Computed values

At the DFT (r2SCAN) level, NaSc2S3 (P63/mmc) shows a clean-limit London penetration depth (r2SCAN, with any spin-orbit correction) of 75 nm, a clean-limit coherence length (r2SCAN, with any SOC correction) of 2481 nm, a product λ⟨ω²⟩ of EPC constant and mean square phonon frequency in r2SCAN, with any SOC correction of 222 meV² and a logarithmic average phonon frequency ω_log in r2SCAN, including any spin-orbit correction of 22.0 meV.
According to DFT (r2SCAN), Zr3GeN (Cmcm) has a clean-limit London penetration depth (r2SCAN, with any spin-orbit correction) of 71 nm, a clean-limit coherence length (r2SCAN, with any SOC correction) of 1915 nm, a product λ⟨ω²⟩ of EPC constant and mean square phonon frequency in r2SCAN, with any SOC correction of 303 meV² and a logarithmic average phonon frequency ω_log in r2SCAN, including any spin-orbit correction of 22.9 meV.
According to DFT (r2SCAN), cherepanovite (rhodium monoarsenide) has a clean-limit London penetration depth (r2SCAN, with any spin-orbit correction) of 75 nm, a clean-limit coherence length (r2SCAN, with any SOC correction) of 703 nm, a λep⟨(ħω)²⟩ of 127.5 meV² and a logarithmic average phonon frequency ω_log in r2SCAN, including any spin-orbit correction of 15.3 meV.
According to DFT (r2SCAN), Nb3AlC2 (P63/mmc) has a clean-limit London penetration depth (r2SCAN, with any spin-orbit correction) of 98 nm, a clean-limit coherence length (r2SCAN, with any SOC correction) of 596 nm, a product λ⟨ω²⟩ of EPC constant and mean square phonon frequency in r2SCAN, with any SOC correction of 912 meV², a logarithmic average phonon frequency ω_log in r2SCAN, including any spin-orbit correction of 33.4 meV and a depairing current density Jd of the defect-free crystal of 1.75 MA/cm².
At the DFT (r2SCAN) level, TiNb5C4 (C2/m) shows a clean-limit London penetration depth (r2SCAN, with any spin-orbit correction) of 75 nm, a clean-limit coherence length (r2SCAN, with any SOC correction) of 2489 nm, a product λ⟨ω²⟩ of EPC constant and mean square phonon frequency in r2SCAN, with any SOC correction of 544 meV² and a logarithmic average phonon frequency ω_log in r2SCAN, including any spin-orbit correction of 24.5 meV.
At the DFT (r2SCAN) level, La7Rh5 (C2/m) shows a clean-limit London penetration depth (r2SCAN, with any spin-orbit correction) of 88 nm, a clean-limit coherence length (r2SCAN, with any SOC correction) of 389 nm, a λep⟨(ħω)²⟩ of 38.9 meV² and a logarithmic average phonon frequency ω_log in r2SCAN, including any spin-orbit correction of 6.4 meV.
According to DFT (r2SCAN), NaZnGa (Imm2) has a clean-limit London penetration depth (r2SCAN, with any spin-orbit correction) of 49 nm, a clean-limit coherence length (r2SCAN, with any SOC correction) of 5655 nm, a product λ⟨ω²⟩ of EPC constant and mean square phonon frequency in r2SCAN, with any SOC correction of 79 meV² and an ωln of 11.2 meV.
At the DFT (r2SCAN) level, Sc3AsS2 (Immm) shows a clean-limit London penetration depth (r2SCAN, with any spin-orbit correction) of 44 nm, a clean-limit coherence length (r2SCAN, with any SOC correction) of 1039 nm, a product λ⟨ω²⟩ of EPC constant and mean square phonon frequency in r2SCAN, with any SOC correction of 242 meV², a logarithmic average phonon frequency ω_log in r2SCAN, including any spin-orbit correction of 21.4 meV and a depairing current density Jd of the defect-free crystal of 4.9 MA/cm².
According to DFT (r2SCAN), LaPd2Al3 (P6/mmm) has a clean-limit London penetration depth (r2SCAN, with any spin-orbit correction) of 42 nm, a clean-limit coherence length (r2SCAN, with any SOC correction) of 1302 nm, a product λ⟨ω²⟩ of EPC constant and mean square phonon frequency in r2SCAN, with any SOC correction of 169 meV², a logarithmic average phonon frequency ω_log in r2SCAN, including any spin-orbit correction of 15.8 meV and a μ₀H_c(0 K) of 5 mT.
At the DFT (r2SCAN) level, Li13Ag3 (Amm2) shows a clean-limit London penetration depth (r2SCAN, with any spin-orbit correction) of 44 nm, a clean-limit coherence length (r2SCAN, with any SOC correction) of 1971 nm, a product λ⟨ω²⟩ of EPC constant and mean square phonon frequency in r2SCAN, with any SOC correction of 239 meV² and an ωln of 14.8 meV.
According to DFT (r2SCAN), La3Pd4 (R-3) has a clean-limit London penetration depth (r2SCAN, with any spin-orbit correction) of 95 nm, a clean-limit coherence length (r2SCAN, with any SOC correction) of 499 nm, a λep⟨(ħω)²⟩ of 43.8 meV² and a logarithmic average phonon frequency ω_log in r2SCAN, including any spin-orbit correction of 7.8 meV.
At the DFT (r2SCAN) level, Ca2Al3 (Fdd2) shows a clean-limit London penetration depth (r2SCAN, with any spin-orbit correction) of 81 nm, a clean-limit coherence length (r2SCAN, with any SOC correction) of 1354 nm, a product λ⟨ω²⟩ of EPC constant and mean square phonon frequency in r2SCAN, with any SOC correction of 171 meV² and a logarithmic average phonon frequency ω_log in r2SCAN, including any spin-orbit correction of 17.4 meV.
At the DFT (r2SCAN) level, ZnTi6N4 (Cmcm) shows a clean-limit London penetration depth (r2SCAN, with any spin-orbit correction) of 87 nm, a clean-limit coherence length (r2SCAN, with any SOC correction) of 399 nm, a product λ⟨ω²⟩ of EPC constant and mean square phonon frequency in r2SCAN, with any SOC correction of 634 meV² and an ωln of 31.2 meV.
According to DFT (r2SCAN), Y3AsSe2 (Immm) has a clean-limit London penetration depth (r2SCAN, with any spin-orbit correction) of 46 nm, a clean-limit coherence length (r2SCAN, with any SOC correction) of 3853 nm, a product λ⟨ω²⟩ of EPC constant and mean square phonon frequency in r2SCAN, with any SOC correction of 109 meV² and an ωln of 15.4 meV.
According to DFT (r2SCAN), SrPdIn4 (Cmcm) has a clean-limit London penetration depth (r2SCAN, with any spin-orbit correction) of 47 nm, a clean-limit coherence length (r2SCAN, with any SOC correction) of 2956 nm, a λep⟨(ħω)²⟩ of 48.4 meV² and a logarithmic average phonon frequency ω_log in r2SCAN, including any spin-orbit correction of 8.9 meV.
According to DFT (r2SCAN), Dy2Ni2Cd3 (Cmmm) has a clean-limit London penetration depth (r2SCAN, with any spin-orbit correction) of 51 nm, a clean-limit coherence length (r2SCAN, with any SOC correction) of 3732 nm, a product λ⟨ω²⟩ of EPC constant and mean square phonon frequency in r2SCAN, with any SOC correction of 68 meV², a logarithmic average phonon frequency ω_log in r2SCAN, including any spin-orbit correction of 10.0 meV and a μ₀H_c(0 K) of 1 mT.
At the DFT (r2SCAN) level, Ti3Nb2Ge3 (P63/mcm) shows a clean-limit London penetration depth (r2SCAN, with any spin-orbit correction) of 89 nm, an intrinsic coherence length ξ0 of 488 nm, a product λ⟨ω²⟩ of EPC constant and mean square phonon frequency in r2SCAN, with any SOC correction of 187 meV² and a logarithmic average phonon frequency ω_log in r2SCAN, including any spin-orbit correction of 17.5 meV.
At the DFT (r2SCAN) level, Sc4S3 (Cmmm) shows a clean-limit London penetration depth (r2SCAN, with any spin-orbit correction) of 79 nm, a clean-limit coherence length (r2SCAN, with any SOC correction) of 2512 nm, a product λ⟨ω²⟩ of EPC constant and mean square phonon frequency in r2SCAN, with any SOC correction of 220 meV² and an ωln of 20.9 meV.
According to DFT (r2SCAN), molybdenum (Mo) (Im-3m) has a clean-limit London penetration depth (r2SCAN, with any spin-orbit correction) of 27 nm, an intrinsic coherence length ξ0 of 1273 nm, a product λ⟨ω²⟩ of EPC constant and mean square phonon frequency in r2SCAN, with any SOC correction of 245 meV² and a logarithmic average phonon frequency ω_log in r2SCAN, including any spin-orbit correction of 22.8 meV.
At the DFT (r2SCAN) level, Ba3Ga2Ge2 (Immm) shows a clean-limit London penetration depth (r2SCAN, with any spin-orbit correction) of 107 nm, a clean-limit coherence length (r2SCAN, with any SOC correction) of 3358 nm, a product λ⟨ω²⟩ of EPC constant and mean square phonon frequency in r2SCAN, with any SOC correction of 53 meV² and an ωln of 10.1 meV.